Computed values

HSE06 run on BaSi2O2N2 (Pbcn) finished: electronic permittivity = 3.49, refractive index = 1.87, birefringence = 0.051, reflectance below the gap = 0.092, electronic polarisability = 10.1 Å³ per formula unit
HSE06 run on CaTiF6 (Fm-3m) finished: electronic permittivity = 1.97, refractive index = 1.40, birefringence = 0.000, reflectance below the gap = 0.028, electronic polarisability = 8.15 Å³ per formula unit